Calculated properties

Task: estimate the SG4 result for Ni5AgSe (space group P4/mmm) (on the lattice of Pd5AgSe).
Answer: density of states within about 0.2 eV of the Fermi level 1.620 states/eV per atom

Task: estimate the LDA result for ScCaSeS (space group R3m, No. 160) (cell parameters taken from CaYSeS).
Answer: density of states within about 0.2 eV of the Fermi level 0.490 states/eV per atom and mean Fermi velocity 4.317 10⁵ m/s

Q: What does r2SCAN give for BiSc (space group Pm-3m, No. 221)?
A: The density of states within about 0.2 eV of the Fermi level is 1.268 states/eV per atom.

Q: What does r2SCAN give for Pt2Mo (space group Immm, No. 71)?
A: The density of states within about 0.2 eV of the Fermi level is 0.591 states/eV per atom and the mean Fermi velocity is 5.547 10⁵ m/s.